Simulation summary

compound & space group & system & functional & E$_{form}$ [eV] \\
\hline
YRhPtSi2 & I-4m2 & neutral O interstitial, 25-atom cell, from the pure elements & r2SCAN & -2.4 \\